Simulation summary

According to vdW-DF3-opt2, a LaP2Rh2(1 0 0) slab in P4/nmm (10.4 Å thick layer) (remark: doubtful: it includes the strain energy of another functional's geometry) has a surface energy σ of 1.31 J m-2.